Calculated properties

formula & space group & case & method & remark & result \\
\hline
TaC & Fm-3m & Ar trapped at a vacancy of C, Ar next to 6 Ta and 12 C & PBEsol on rescaled r2SCAN geometries & not checked against measurements; the small cell strains the interstitial, raising its energy & interstitial Ar–vacancy binding energy without zero-point correction (positive = attractive) 4.85 eV; Ar–vacancy binding energy (relative to interstitial Ar, positive for attraction, with r2SCAN ZPE correction) 4.87 eV \\
Ni$_{3}$Si (trinickel silicide) & Pm$\bar{3}$m & one Ar atom captured by the Ni monovacancy, Ar next to 11 Ni and 1 Si, one Si atom moved from its own site to a site of Ni & DFT (r2SCAN) & not checked against measurements; the lowest interstitial has a host atom off its site, which may take a high barrier to reach; in the undisturbed crystal it would dissolve less, bind to vacancies more strongly and perhaps move faster; the small cell strains the interstitial, raising its energy & interstitial Ar–vacancy binding energy without zero-point correction (positive = attractive) 4.67 eV; ZPE-corrected binding energy of interstitial argon to the vacancy (positive for attraction) 4.67 eV \\